Experimentally, Na2SO4 (Fddd) has a = 5.86 Å (oF56, on the paper's own axes) and a density of 2.67 g/cm³ (thenardite, specific gravity). thenardite (Na₂SO₄) was studied in LDA, where its lattice constant a equals 5.763 Å, its lattice constant b equals 9.553 Å, its lattice constant c equals 12.09 Å, its density equals 2.836 g/cm³, its mean distance to the nearest neighbour equals 1.710 Å and its shortest distance from Na to its first shell of neighbours equals 2.275 Å.
Within r²SCAN, W₃Ti₂HfN₆ (P3m1) (-1% equibiaxial strain in (0001)) is found to have a lattice constant a of 2.861 Å, a lattice constant c of 17.06 Å, a density of 12.49 g/cm³, a mean distance to the nearest neighbour of 2.165 Å, a shortest distance from W to its first shell of neighbours of 2.180 Å and a longest distance from W to its first shell of neighbours of 2.204 Å.
Within r²SCAN, ZnNi₂TiSr (Amm2) (+1% equibiaxial strain in (001)) is found to have a lattice constant a of 3.269 Å, a lattice constant b of 3.809 Å, a lattice constant c of 14.90 Å, a density of 5.697 g/cm³, a mean distance to the nearest neighbour of 2.484 Å and a shortest distance from Sr to its first shell of neighbours of 3.016 Å.
RuPdSi (P6̄2m) (-1% equibiaxial strain in (0001)) was studied in GGA-PBEsol, where its lattice constant a equals 6.171 Å, its lattice constant c equals 3.721 Å, its density equals 9.562 g/cm³, its mean distance to the nearest neighbour equals 2.386 Å, its shortest distance from Ru to its first shell of neighbours equals 2.325 Å and its longest distance from Ru to its first shell of neighbours equals 2.448 Å.
Hf2ZrCN2 (P3m1) was studied in GGA-PBE, where its lattice constant a equals 3.253 Å, its lattice constant c equals 7.961 Å, its density equals 11.12 g/cm³ and its mean distance to the nearest neighbour equals 2.266 Å.
ScGe₂SbTe₅ (P3m1) (-1% equibiaxial strain in (0001)) was studied in rev-vdW-DF2, where its lattice constant a equals 4.172 Å, its lattice constant c equals 17.18 Å, its density equals 6.090 g/cm³, its mean distance to the nearest neighbour equals 2.918 Å, its shortest distance from Sc to its first shell of neighbours equals 2.880 Å and its longest distance from Sc to its first shell of neighbours equals 3.002 Å.
Within GGA-PBEsol, PbZrBa₂O₆ (Fm3̄m) (-1% equibiaxial strain in (111)) is found to have a lattice constant a of 8.416 Å, a density of 7.457 g/cm³, a mean distance to the nearest neighbour of 2.251 Å, a shortest distance from Ba to its first shell of neighbours of 2.957 Å, a longest distance from Ba to its first shell of neighbours of 2.999 Å and a strain normal to the (111) plane of 0.827 %.
Within GGA-PBEsol, Zr₄CAs₄ (I4/mmm) (+3% equibiaxial strain in (001)) is found to have a lattice constant a of 4.778 Å, a lattice constant c of 20.74 Å, a density of 4.745 g/cm³, a mean distance to the nearest neighbour of 2.528 Å, a shortest distance from Zr to its first shell of neighbours of 2.389 Å and a longest distance from Zr to its first shell of neighbours of 2.608 Å.
Within PBE+U, Co₃Ca₃B₄O₁₂ (R3) is found to have a lattice constant a of 8.544 Å and a lattice constant c of 12.70 Å.
Within LDA, V₄FeCuO₁₂ (P1̄) (under uniaxial strain of -1% in the [100] direction) is found to have a lattice constant a of 4.977 Å, a lattice constant b of 6.609 Å, a lattice constant c of 7.006 Å, a density of 4.088 g/cm³, a mean distance to the nearest neighbour of 1.721 Å and a shortest distance from O to its first shell of neighbours of 1.644 Å.
Within GGA-PBE, GaAlCu₂O₄ (P3̄m1) is found to have a lattice constant a of 2.948 Å, a lattice constant c of 11.49 Å, a density of 5.523 g/cm³, a mean distance to the nearest neighbour of 1.900 Å, a shortest distance from Al to its first shell of neighbours of 1.951 Å and a longest distance from Al to its first shell of neighbours of 1.951 Å.
Within GGA-PBE, Sc2InAlO6 (R3) (R3 order with 100% unlike pairs) is found to have a lattice constant a of 5.286 Å, a lattice constant c of 14.16 Å, a density of 4.764 g/cm³ and a mean distance to the nearest neighbour of 1.998 Å.
Na2LiScCl6 (Fm-3m) was studied in r²SCAN, where its lattice constant a equals 9.878 Å, its density equals 2.140 g/cm³ and its mean distance to the nearest neighbour equals 2.671 Å.
Within GGA-PBEsol, PtCoFe (P3m1) is found to have a lattice constant a of 2.650 Å, a lattice constant c of 6.206 Å, a density of 13.63 g/cm³ and a mean distance to the nearest neighbour of 2.491 Å.
Within GGA-PBE, AlGaSb2 (P-4m2) is found to have a lattice constant a of 4.405 Å, a lattice constant c of 6.215 Å, a density of 4.685 g/cm³ and a mean distance to the nearest neighbour of 2.695 Å.
Within GGA-PBE, NbScH₂ (Pmmm) (+3.6% equibiaxial strain in (100)) is found to have a lattice constant a of 3.015 Å, a lattice constant b of 3.201 Å, a lattice constant c of 5.093 Å, a density of 4.727 g/cm³, a mean distance to the nearest neighbour of 1.981 Å and a shortest distance from Sc to its first shell of neighbours of 2.065 Å.